a regular As-As bond with added O near the interface of Al2O3 on As-terminated GaAs(001), 1.0 Å into the GaAs from interface 1, the upper As-terminated (001) face of GaAs against Al2O3 / DFT (r2SCAN) (remark: one site in one model; the passivant doesn't stay bonded at the defect; the defect moves or rebonds away from this site; includes a wider rearrangement of the stack; not checked against measurements) / oxygen binding energy (positive when bound, relative to the free atom) for a charge-conserving reaction at q = 0: 5.16 eV / oxygen binding energy (positive when bound, relative to the free atom) for a charge-conserving reaction at q = -1: 5.50 eV / binding energy relative to an isolated O atom (positive if bound) with the Fermi level at the valence band maximum of GaAs: 5.16 eV